Calculated properties

With r2SCAN, under hydrostatic pressure, we obtain for intermetallic Co₃Ni (No. 194) a bulk modulus K under hydrostatic loading of 229 GPa.

Calculations on Si₃As₄ (No. 215) with r2SCAN, under hydrostatic pressure yield a bulk modulus K under hydrostatic loading of 65.9 GPa.